compound; space group; case; theory; remark; result
MgZn2O3; Imm2; (010) surface, 19.4 Å film; LDA; -; conduction band minimum below the vacuum level 4.9 eV
Mg₄Zn₃O₇; C2/m, No. 12; (100) slab, 9.5 Å thick film; r2SCAN; -; conduction band minimum below the vacuum level 2.3 eV
B1 ZrN; -; -; optB86b-vdW; -; "electronic DOS in a window of about ±0.2 eV centered on the Fermi energy 0.336 states/eV per atom; Fermi-surface average of v_F 10.12 10⁵ m/s"
CdIn₂Se₄; I-42m, No. 121; (101) slab, 10.6 Å thick film; optB86b-vdW; -; ionization potential 5.9 eV
SiO₂; R32, No. 155; Bi at the Si position, substituted fraction x = 1/9; LAK; -; "cell spin magnetic moment 1 μB; highest spin magnetic moment among all atomic sites 0.201 μB"
Ag3In; C2/m; Pb substituting for In, 25% Pb; PBE+D3; -; electronic DOS in a window of about ±0.4 eV centered on the Fermi energy 0.289 states/eV per atom
LaAu₂; P6/mmm, No. 191; (10-11) slab, 13.5 Å thick film; LDA (VWN); doubtful: it includes the strain energy of another functional's geometry; E_surf 0.9 J/m^2
Ta₂CN; P3m1, No. 156; O at the N position, 11.1% O doping, -3% biaxial strain in the (0001) plane; PBE; -; electronic DOS in a window of about ±0.4 eV centered on the Fermi energy 0.500 states/eV per atom